Simulation summary

When an unsupported (001) nanosheet comprising 12 cationic layers of orthorhombic Pca21-ZrO₂ (polar axis c, with 1 × (F⁻ added on the positive face and O replaced by F on the negative face) per 27 Å² cell) is calculated with r²SCAN on r²SCAN+rVV10 geometries (remark: not checked against measurements; rough, as the bare film leaves this phase), the energy change from the bare film (per pair of charges put on the faces, taking up HF and giving off H2O, negative if favorable) is -2.450 eV. We ran LDA on r²SCAN+rVV10 geometries on a free-standing (001) film of 6 cation layers cut from polar orthorhombic (Pca21) HfO2 (polar axis c, in-plane lattice relaxed, with areas as cut, with 1 × (OH⁻ added on the positive face and H⁺ added on the negative face) per 26 Å² cell) (remark: not checked against measurements; rough, as the bare film leaves this phase) and found that its energy change from the bare film (per pair of charges put on the faces, taking up H2O, negative if favorable) is -0.884 eV. We ran r²SCAN on r²SCAN+rVV10 geometries on an unsupported (011) nanosheet comprising 8 cationic layers of orthorhombic Pca21-Hf₀.₅Zr₀.₅O₂ (polar axis c, Hf and Zr in alternate planes, with 1 × (O replaced by N on the positive face and O replaced by F on the negative face) per 37 Å² cell) (remark: not checked against measurements; rough, as the bare film leaves this phase) and found that its energy change from the bare film (per pair of charges put on the faces, taking up HF and NH3 and giving off H2O, negative if favorable) is 1.826 eV.